First-principles data

We ran r2SCAN+rVV10 on the band of the O-H stretch of hydrogen-bonded OH bonded to Si (the higher in wavenumber of 2 such; one mode per cell) at the reacting site before the step Ge-O-H* + HfCl4 → Ge-O-HfCl3* + HCl (earlier: GeCl4 binds at O-H and loses Cl as HCl, then H2O replaces the grafted group's Cl with OH, releasing HCl (three times)) on OH-terminated α-cristobalite SiO2(101) with 4.9 single Si-OH groups per nm² (1.6 nm² supercell) (remark: such values missed their lab check in r2SCAN+rVV10) and found that its harmonic frequency is 3620 cm⁻¹ and its harmonic wavenumber after deuteration (H → D) is 2637 cm⁻¹.

We ran rev-vdW-DF2 on the band of the antisymmetric C-H stretch of CH2 bonded to C and Ir (one mode per cell) at the reacting site after the step Ru(EtCp)2 → C14H17Ru* + H* (Ru(EtCp)2 dissociates at a C-H bond of an ethyl's CH3) on bare iridium (111) substrate (1.0 nm² supercell) (remark: such values missed their lab check in r2SCAN+rVV10; the product may have lower forms) and found that its harmonic frequency is 2951 cm⁻¹.

We ran r2SCAN on an As–P defect pair (AsN–PN) in wurtzite GaN (charge 0, C1 symmetry, local vibrational mode: the 2nd highest of 3, in a phonon gap) (remark: its lab check passed, but had no case like this) and found that its harmonic vibrational frequency is 480 cm⁻¹.

When the band of the Mo-N stretch of N bonded to Mo and Si (mixed with the Si-N stretch of N bonded to Mo and Si; twist of NH2 bonded to two Si; one mode per cell) at the reacting site before the step N-MoCl4* + NH3 → N-MoCl3(NH2)* + HCl (earlier: MoCl5 binds at N-H and loses Cl as HCl; one surface proton had also moved) on (0001) face of beta-Si3N4 carrying 6.0 NH2 sites and 6.0 NH sites per nm² (1.5 nm² supercell) is calculated with PBEsol (remark: such values missed their lab check in r2SCAN+rVV10), the harmonic frequency is 1058 cm⁻¹.

We ran r2SCAN on a B–Sc defect pair (BMg–ScMg) in MgO [Fm-3m] (charge 0, C1 symmetry, local vibrational mode: the highest of 2) (remark: its lab check passed, but had no case like this) and found that its harmonic vibrational frequency is 885 cm⁻¹, its harmonic wavenumber ν̃ after ¹¹B → ¹⁰B isotope substitution of the defect boron atom is 912 cm⁻¹ and its harmonic vibrational frequency with ¹⁸O substituted for ¹⁶O at an O site 1.47 Å from the defect B atom is 872 cm⁻¹.

When the band of the N-H stretch of weakly hydrogen-bonded NH bonded to Al and Hf (one mode per cell) at the reacting site after the step N-H* + Hf(NEtMe)4 → N-Hf(NEtMe)3* + HNEtMe on NH2/H-terminated AlN(10-10) (one NH2 on each surface Al, one H on each surface N) (0.9 nm² supercell) is calculated with rev-vdW-DF2 (remark: the product may have lower forms), the harmonic frequency is 3294 cm⁻¹.

We ran r2SCAN+rVV10 on the band of the skeletal bend at C bonded to Mo and O (mixed with the skeletal bend at Mo bonded to five C and O; skeletal bend at O bonded to C and Hf; the 4th highest in wavenumber of 4 such; one mode per cell) at the reacting site after the step Mo(CO)6 → Mo(CO)5* + CO on hydroxylated (-111) surface of monoclinic HfO2 with 2.3 terminal OH/nm² and 2.3 bridging OH/nm² (1.3 nm² supercell) (remark: such values missed their lab check in r2SCAN+rVV10; the product may have lower forms) and found that its harmonic frequency is 334 cm⁻¹ and its harmonic wavenumber after deuteration (H → D) is 334 cm⁻¹.

We ran r2SCAN on Cd on In's site next to Si on In's site in zinc-blende InP [F-43m] (charge 0, Cs symmetry, local vibrational mode: the 6th highest of 8 found about its light atoms, in a phonon gap) (remark: its lab check passed, but had no case like this; further local modes may be missing) and found that its harmonic vibrational frequency is 210 cm⁻¹ and its harmonic frequency with the defect's ²⁸Si replaced by ³⁰Si is 208 cm⁻¹.

We ran rev-vdW-DF2 on the band of the O-H stretch of weakly hydrogen-bonded OH bonded to three La (2 modes per cell) at the reacting site after the step O-H* + MoO2Cl2 → O-MoO2Cl* + HCl on hydroxylated hexagonal La2O3(0001), with 10.0 OH per nm² (1.2 nm² cell) (remark: such values missed their lab check in r2SCAN+rVV10; one of several forms of this termination; the product may have lower forms) and found that its intensity-weighted centroid of the harmonic frequencies is 3629 cm⁻¹.

We ran PBEsol on the band of the C-H stretch of CH3 bonded to three Mo (one mode per cell) at the reacting site before the step Me* → CH2* + H* (earlier: Me is adsorbed alone) on bare molybdenum (110) substrate (1.1 nm² supercell) (remark: such values missed their lab check in r2SCAN+rVV10) and found that its harmonic frequency is 2759 cm⁻¹.

When P on Ge's site next to interstitial O in zinc-blende SiGe [F-43m] (an ordered alloy, charge -1, C2v symmetry, local vibrational mode: the highest of 8, an asymmetric Si-O-Si stretch) is calculated with PBEsol at r2SCAN's lattice, the harmonic vibrational frequency (64-site supercell, single k-point) is 678 cm⁻¹.

When an Al–N defect pair (AlSc–NO) in cubic Sc2O3 [Ia-3] (charge +4, C1 symmetry, local vibrational mode: the highest of 6 found about its light atoms) is calculated with PBEsol at r2SCAN's lattice (remark: its lab check passed, but had no case like this), the harmonic vibrational frequency is 1231 cm⁻¹.